Computed values

With r2SCAN on HSE06 geometries, we obtain for the point defect V_O in monoclinic ZrO2 (P21/c, #14) (charge -1, spin 1/2, on the O site with 4 Zr at a mean 2.21 Å, about C1 symmetry, nucleus: Zr with 6 O at 2.03 to 2.32 Å, 3.31 Å from the atom with the most spin) (remark: not checked against measurements; the sign means little, as η is near 1) a C_Q(⁹¹Zr) of -23.5 MHz.